HfGe2 (Fddd) by r2SCAN meta-GGA → Vzz at the Hf nucleus -7.99 ×10²¹ V/m², EFG asymmetry (Hf) 0.38, magnitude of CQ(Hf) 651 MHz, max. NQR freq. (Hf) 137 MHz, Vzz at the Ge nucleus -12.0 ×10²¹ V/m², EFG asymmetry (Ge) 0.39
CuF2·2H2O (C2/m) by r2SCAN+U+rVV10 → hull distance 0.0 meV/atom, crystallographic density Dx 3.17 g/cm³ [observed: density = 2.93 g/cm³ (monoclinic, 298 K)]
Ag3BrCl2 (Cc) by r2SCAN+rVV10 → cell volume per atom 22.9 A^3/atom
Mg2Pt2Zn3 (C2/m) by r2SCAN meta-GGA → density of electronic states at εF 0.34 per eV per atom
Rb2AuCdO (P21/m) by r2SCAN+rVV10 → nearest-neighbour bond length d(Cd–O) 2.09 Å, nearest-neighbour bond length d(Rb–O) 2.68 Å, nearest-neighbour bond length d(Au–Cd) 2.69 Å
CsMgScI6 (P312) by r2SCAN+rVV10 → computed direct gap Eg,dir with spin-orbit coupling included 2.40 eV
CaAuP (Pnma) by r2SCAN meta-GGA → hole effective mass along [100] 0.39 m_0, effective mass of holes in the b direction 1.0 m_0, m*h,∥c 4.9 m_0
Mg3Ag3Al2 (Immm) by r2SCAN meta-GGA → worst-axis resistivity scaling figure of merit ρ0 × λ 12.5 ×10⁻¹⁶ Ω m²
YTiIr2Ga (I-4m2) by r2SCAN meta-GGA → ε′(633 nm) 11, optical dielectric constant (imaginary part, 633 nm) 16
cubic Rb2TeBr6 by r2SCAN + spin-orbit coupling → valence-band spin splitting Δv 0.00 meV, k-linear spin-splitting coefficient of the valence band 0.00 eV Å, CB spin splitting 0.00 meV, conduction-band spin-splitting coefficient α 0.00 eV Å
Ba2OF2 (Ibam) by r2SCAN shifted to the HSE06 gap → n(0) 1.66, ε∞ 2.77, refractive index at a wavelength of 589 nm 1.69, long-wavelength birefringence 0.027, birefringence at 589 nm 0.030, V-number 41
HfPdAuGa (F-43m) by r2SCAN meta-GGA → per-atom electron population of the occupied Ga(4s) states 1.2, mean energy of the filled gallium 4s states measured from the Fermi level -7.18 eV, per-atom electron population of the occupied Ga(4p) states 2.6, mean energy of the filled gallium 4p states measured from the Fermi level -3.62 eV
SnV3S6 (P6322) by r2SCAN meta-GGA → net spin moment 0.00 μB/atom
ZrCoSn (P-62m) by r2SCAN meta-GGA → per-atom electron population of the occupied Sn(5p) states 3.0, mean energy of the filled tin 5p states measured from the Fermi level -3.46 eV
La6NTe5 (C2/m) by r2SCAN+rVV10 → per-atom electron population of the occupied La(5d) states 2.0, mean energy of the filled lanthanum 5d states measured from the Fermi level -2.68 eV, per-atom electron population of the occupied La(4f) states 0.2, mean energy of the filled lanthanum 4f states measured from the Fermi level -2.24 eV, per-atom electron population of the occupied N(2p) states 4.0, mean energy of the filled nitrogen 2p states measured from the Fermi level -3.00 eV
LiAt (P63mc) by HSE06 hybrid DFT → computed Eg^dir 4.11 eV, bandgap calculated with spin–orbit coupling (SOC) 3.12 eV, computed direct gap Eg,dir with spin-orbit coupling included 3.12 eV
MgPdZn3 (P21/m) by r2SCAN meta-GGA → L* 86, redness (a*) 3, b* (CIELAB color) 5, CIELAB chroma 6
Cs3ZnSn4 (Pmmn) by r2SCAN meta-GGA → plasma frequency 1.83 eV, rms electron group velocity at EF 4.09 ×10⁵ m/s, resistivity–mean free path product (ρλ) 60.9 ×10⁻¹⁶ Ω m², minimum unscreened plasma frequency 0.61 eV, maximum plasma frequency 2.83 eV, ρλ along the most favorable axis 25.6 ×10⁻¹⁶ Ω m²
FrIn3Cl8 (P-3m1) by r2SCAN+rVV10 → hull distance 123 meV/atom, crystallographic density Dx 2.81 g/cm³, ΔHf (incl. SOC) -1.440 eV/atom
SrPd2InGa2 (P-3m1) by r2SCAN meta-GGA → strontium 4d density of states at the Fermi energy per eV per strontium atom 0.30, palladium 4d density of states at the Fermi energy per eV per palladium atom 0.15, indium 5s density of states at the Fermi energy per eV per indium atom 0.029, indium 5p density of states at the Fermi energy per eV per indium atom 0.24, gallium 4s density of states at the Fermi energy per eV per gallium atom 0.039, gallium 4p density of states at the Fermi energy per eV per gallium atom 0.33
AgPdCrO4 (Imma) by r2SCAN+U → elastic modulus c11 204 GPa, elastic modulus c12 127 GPa, elastic modulus c13 131 GPa, elastic modulus c22 255 GPa, elastic modulus c23 159 GPa, elastic modulus c33 200 GPa
Y2NiCuC (P4/mmm) by r2SCAN meta-GGA → Vzz at the Cu nucleus -0.91 ×10²¹ V/m², EFG asymmetry (Cu) 0.00, magnitude of CQ(Cu) 4.84 MHz, max. NQR freq. (Cu) 2.42 MHz, Vzz at the C nucleus -2.08 ×10²¹ V/m², EFG asymmetry (C) 0.00
La2RhPdP2O2 (P-4m2) by r2SCAN meta-GGA → Vzz at the La nucleus 6.58 ×10²¹ V/m², EFG asymmetry (La) 0.15, magnitude of CQ(La) 32.8 MHz, max. NQR freq. (La) 7.01 MHz, Vzz at the Rh nucleus 3.30 ×10²¹ V/m², EFG asymmetry (Rh) 0.00
orthorhombic Ca2Si (Pnma) by r2SCAN meta-GGA → per-atom electron population of the occupied Si(3p) states 4.4, band center ε_3p − E_VBM of occupied Si states -1.20 eV